First-principles data

crystal & case & method & remark & result \\
\hline
3C-SiC:P (F-43m, 1.56% of Si sites, [P] = 7.6×10²⁰ cm⁻³) & periodic dopants in charge state q = 0, undoped lattice parameters from r2SCAN, w/o SOC & HSE06 on r2SCAN geometries & not checked against measurements & Fermi level above the conduction band edge (undoped host with as many electrons in jellium) 0.436 eV \\
Se-substituted InP (F-43m, 3.12% Se occupancy on the P site, 6.1×10²⁰ cm⁻³) & periodic impurity array (q = 0), undoped r2SCAN+rVV10 latt. params., w/o SOC & LAK on r2SCAN geometries & not checked against measurements; the sampled k-points may miss some valleys & Fermi level above the conduction band edge (undoped host with as many electrons in jellium) 0.817 eV \\
3C-SiC crystal (F-43m) with 1.8×10²¹ antimony atoms per cubic centimeter incorporated on 3.7% of its silicon sites & periodic dopants in charge state q = 0, undoped lattice parameters from r2SCAN, w/o SOC & LAK on r2SCAN geometries & not checked against measurements & Fermi level above the conduction band edge (undoped host with as many electrons in rigid bands) 0.694 eV; density of states at the Fermi level (undoped host with as many electrons in rigid bands) 4.4e+21 per eV per cm³ \\
In2O3 (Ia-3) with Hf on 6.25% of the In sites (1.9×10²¹ cm⁻³) & periodic array of neutral dopants, site beside 6 O, at the undoped r2SCAN lattice, site symmetry 2, no spin-orbit coupling & TASK on r2SCAN geometries & not checked against measurements; another form is close in energy, and other methods may prefer it & Fermi level above the conduction band edge (undoped host with as many electrons in rigid bands) 1.593 eV; density of states at the Fermi level (undoped host with as many electrons in rigid bands) 2.4e+21 per eV per cm³ \\
bulk ZnO (P63mc) in which boron occupies 2.78% of the zinc positions (impurity density 1.2×10²¹ cm⁻³) & periodic dopants in charge state q = 0, undoped lattice parameters from r2SCAN, w/o SOC & DFT-r2SCAN & not checked against measurements & Fermi level above the conduction band edge 1.193 eV \\
SnO2 (P42/mnm) at a substitutional Cl doping level of 5.7×10²⁰/cm³ (1.04% of O positions) & ordered neutral dopants, lattice constants fixed at pristine r2SCAN values, dopant site symmetry mm2, SOC neglected & LAK on r2SCAN geometries & not checked against measurements; another form is close in energy, and other methods may prefer it & Fermi level above the conduction band edge (undoped host with as many electrons in rigid bands) 0.861 eV; density of states at the Fermi level (undoped host with as many electrons in rigid bands) 1.2e+21 per eV per cm³ \\
β-Ga2O3 (C2/m) with Si on 4.17% of the Ga sites (1.6×10²¹ cm⁻³) & periodic array of neutral dopants, site beside 4 O, at the undoped r2SCAN lattice, site symmetry m, no spin-orbit coupling & TASK on r2SCAN geometries & not checked against measurements & Fermi level above the conduction band edge 1.266 eV \\
heavily doped β-Ga2O3 (C2/m) in which H occupies 1.11% of the O positions (N_H = 6.3×10²⁰ cm⁻³) & charge-neutral periodic doping, site bonded to 3 gallium atoms (1 tetrahedral), cell fixed to the undoped r2SCAN lattice, dopant site symmetry m, no spin-orbit interaction & TASK on r2SCAN geometries & not checked against measurements; another form is close in energy, and other methods may prefer it & Fermi level above the conduction band edge (undoped host with as many electrons in rigid bands) 0.773 eV; density of states at the Fermi level (undoped host with as many electrons in rigid bands) 1.4e+21 per eV per cm³ \\
bulk ZnO (P63mc) in which silicon occupies 6.25% of the zinc positions (impurity density 2.6×10²¹ cm⁻³) & periodic dopants in charge state q = 0, undoped lattice parameters from r2SCAN, w/o SOC & TASK on r2SCAN geometries & not checked against measurements & Fermi level above the conduction band edge (undoped host with as many electrons in jellium) 2.439 eV \\
tetragonal SnO2 (P42/mnm) with 3.12% of the O atoms replaced by Br (1.7×10²¹ cm⁻³) & periodic array of neutral dopants, at the undoped r2SCAN lattice, site symmetry m, no spin-orbit coupling & HSE06 on r2SCAN geometries & not checked against measurements; another form is close in energy, and other methods may prefer it & Fermi level above the conduction band edge 1.626 eV \\
Sn-doped InGaZnO4 (R3m, 6.25% of Ga sites, 7.7×10²⁰ cm⁻³) & periodically doped crystal, Ga and Zn segregated by layer, neutral dopants, cell held at the pristine r2SCAN size and shape, no spin-orbit interaction & LAK on r2SCAN geometries & not checked against measurements & Fermi level above the conduction band edge 0.950 eV \\
InAs (F-43m) with Si on 3.12% of the In sites (5.6×10²⁰ cm⁻³) & periodic array of neutral dopants, at the undoped r2SCAN+rVV10 lattice, no spin-orbit coupling & HSE06 on r2SCAN geometries & not checked against measurements; the sampled k-points may miss some valleys & Fermi level above the conduction band edge (undoped host with as many electrons in jellium) 1.378 eV \\